DFT results

- a-SiO₂ surface with OH coverage of 4.1 nm⁻², etch step (*O)3SiF + SF4(g) → (*O)2SiF2 + *OSF3 (SF4 breaking the Si-O back bond), at the Si that starts bonded to F at 1.58, O at 1.60, O at 1.61 and O at 1.63 Å, whose 1.60 Å bond breaks, 1.45 nm² cell: rev-vdW-DF2//r2SCAN+rVV10 (remark: r2SCAN+rVV10 missed its lab check on barriers; one patch of a glass that a learned potential made; one site of one small amorphous model; the reference surface relaxed to a lower form; the surface is metastable, as it has a lower form) forward barrier from the adsorbed state 0.92 eV, transition state energy ETS referenced to the free reactants 0.44 eV, reverse barrier height 0.17 eV, effective activation energy Ea,eff (greatest rise from any state to any later state) 0.92 eV
- H-terminated Si(100)-(2×1), one H per surface dimer atom, reaction H2 → H* + H* (opening one of the surface's Si-Si bonds), 1.18 nm² cell: optB88-vdW//r2SCAN+rVV10 (remark: r2SCAN+rVV10 missed its lab check on barriers) activation energy Ea referenced to the adsorbed state 2.51 eV, ΔETS (vs. separated reactants) 2.44 eV
- pristine wurtzite ZnO(10-10), etch step COF2(g) → COF (on 1 O and 1 Zn) + F (on 2 Zn) (COF2 breaking its C-F bond), 1.34 nm² cell: HSE06-D3(BJ)//r2SCAN+rVV10 (remark: not checked against measurements; the path starts from an adduct; the saddle covers only a later part of the step) forward barrier from the adsorbed state 0.26 eV, transition state energy ETS referenced to the free reactants -1.14 eV
- 4H-SiC(000-1) with bilayer-height steps and H termination away from the reaction site, reaction GeH4(g) → GeH3* + H* (dissociative adsorption) at two neighbouring atoms of a step's edge (bare Si and bare Si), 2.62 nm² cell: RPBE//r2SCAN+rVV10 (remark: r2SCAN+rVV10 missed its lab check on barriers; a barrierless path may exist; a spin crossing wasn't calculated; a structure isn't fully relaxed; its electronic state is in doubt) Ea (relative to the adsorbed state) 0.09 eV, relative energy of the transition state (zero = separated reactants) 0.18 eV, ΔE‡_overall, largest rise from any state to a subsequent one 0.18 eV
- Si₀.₅Ge₀.₅(100)-(2×1) with one F per dimer atom, etch step F(g) → F (on the site's own Si), with the surface's Ge-Si (the named bond) parted (the first reaction of F• near the Si-Ge back bond of (*Ge)2SiF2; once the site has reacted with 1 F2), at a site where one Si atom starts bonded to F at 1.58, F at 1.59, Ge at 2.37, Ge at 2.37 Å, 1.22 nm² cell: r2SCAN+rVV10 (remark: this method missed its lab check on barriers; another bond may react more easily; no saddle was found; one random arrangement of the alloy; semilocal DFT tends to lower or remove radicals' barriers) transition-state energy relative to the initial state of the path 0.00 eV
- bare tungsten(110), reaction MoO2Cl2 → MoO2Cl2* (between the inhibitors) at a full inhibitor layer of butylphosphonic acid (bound by BuPO3H2 → PC4H10O3* + ½ H2; 5.4 per nm²), less one molecule per cell,, 1.48 nm² cell: rev-vdW-DF2//r2SCAN+rVV10 (remark: not checked against measurements; the adsorbed precursor is ionized, so this holds only at about one per cell; the inhibitors move aside, over an unknown barrier; the reference layer relaxed to a lower form; the top may be a constrained point on the way into the layer) activation energy Ea referenced to the adsorbed state 0.76 eV
- β-Si₃N₄(0001) surface with 6.0 NH₂ and 6.0 NH groups per nm², etch step (*N)SiF3 + HF(g) + NH3(g) → *NH + NH3(g) + SiF4(g) (HF breaking the last Si-N back bond, with NH3 as the proton's relay; once the site has reacted with 2 HF; the site also has a dative bond), 1.50 nm² cell: ωB97M-V//r2SCAN+rVV10 with a CCSD(T) cluster correction (remark: r2SCAN+rVV10 missed its lab check on barriers; the reference surface relaxed to a lower form) activation energy Ea, referenced to the adsorbed state 0.95 eV, apparent activation barrier relative to the separated reactants -0.14 eV, backward barrier from the adsorbed product state 1.69 eV, Ea,overall (largest rise from any state to a later one, incl. desorption) 1.20 eV
- clean Si0.75Ge0.25(001)-2×1, strained to the lattice of Si (−1.0%), reaction GeH4(g) → GeH3* + H* (dissociative adsorption) at the two atoms of one dimer (bare Ge and bare Ge), 2.36 nm² cell: HSE06-D3(BJ)//r2SCAN+rVV10 (remark: r2SCAN+rVV10 missed its lab check on barriers; one random arrangement of the alloy) Ea (relative to the adsorbed state) 0.74 eV, relative energy of the transition state (zero = separated reactants) 0.20 eV, activation energy of the reverse reaction 2.01 eV, ΔE‡_overall, largest rise from any state to a subsequent one 0.74 eV
- hydroxylated m-ZrO₂(-111) with 4.5 bridging OH/nm², reaction O-H* + Zr(NMe2)4 → O-Zr(NMe2)3* + HNMe2 (Zr(NMe2)4 = tetrakis(dimethylamido)zirconium), 1.33 nm² cell: ωB97M-V//r2SCAN+rVV10 (remark: r2SCAN+rVV10 missed its lab check on barriers; a lower path may exist; includes a rearrangement of the surface) activation energy Ea referenced to the adsorbed state 0.61 eV
- otherwise clean Ge(001)-2x1 strained in plane by +1.5%, reaction H* + H* → H2(g) (recombinative desorption) at neighbouring atoms of two dimers in one row (Ge-H and Ge-H), 2.64 nm² cell: rev-vdW-DF2//r2SCAN+rVV10 (remark: r2SCAN+rVV10 missed its lab check on barriers) forward reaction barrier, Ea,fwd 1.30 eV, backward barrier from the adsorbed products 0.71 eV
- a-Al₂O₃ with a surface OH coverage of 7.2 per nm², reaction C3H9OSi* + H2O → C3H10OSi + OH* at a full inhibitor layer of (dimethylamino)trimethylsilane (bound by SiMe3(NMe2) + H* → SiC3H9* + C2H7N; 2.7 per nm²), 1.11 nm² cell: ωB97M-V//r2SCAN+rVV10 (remark: r2SCAN+rVV10 missed its lab check on layers' densities and losses; a higher saddle may lie on the way; one patch of a glass that a learned potential made; other bonds change too; the slab has a lower form) activation energy Ea referenced to the adsorbed state 1.41 eV, ΔETS (vs. separated reactants) 0.52 eV
- clean TiN(100), reaction [C5H4N]* + Ru(dmbd)(CO)3 → [C5H4N]Ru(dmbd)(CO)2* + CO (Ru(dmbd)(CO)3 = tricarbonyl(2,3-dimethylbutadiene)ruthenium) at a full inhibitor layer of pyridine (bound by pyridine → C5H4N* + ½ H2; 4.5 per nm²), less one molecule per cell,, 1.78 nm² cell: r2SCAN+rVV10 (remark: not checked against measurements; from a constrained structure, not a true saddle; its electronic state is in doubt) activation energy Ea referenced to the adsorbed state 4.07 eV
- m-HfO₂(-111) surface with mixed hydroxylation, 2.3 bridging and 2.3 terminal OH per nm², reaction O-Hf(OMe)3* + H2O → O-Hf(OH)(OMe)2* + MeOH (co-reactant's ligand exchange; following O-H* + Hf(OMe)4 → O-Hf(OMe)3* + MeOH; the grafted Hf is bonded to two O of the surface), 1.31 nm² cell: RPBE//r2SCAN+rVV10 (remark: r2SCAN+rVV10 missed its lab check on barriers; the barrier may be largely the molecule's release from another site) Ea (relative to the adsorbed state) 0.94 eV, relative energy of the transition state (zero = separated reactants) 0.36 eV, backward barrier from the adsorbed products 0.26 eV, Ea,overall incl. desorption (largest energy increase from any state to a later one) 0.94 eV
- AlN(10-10) with each surface Al terminated by one F and each surface N by one H, etch step *AlF + *NH + HF(g) + H2O(g) → *AlF-F + *NH-H + H2O(g) (HF splitting its H-F bond over AlF and NH, with H2O as the proton's relay), 0.93 nm² cell: rev-vdW-DF2//r2SCAN+rVV10 (remark: not checked against measurements) forward barrier from the adsorbed state 1.47 eV, transition state energy ETS referenced to the free reactants 0.36 eV, back-reaction barrier from an intermediate 0.26 eV, effective activation energy Ea,eff (largest rise from any state to any subsequent state, desorption included) 2.10 eV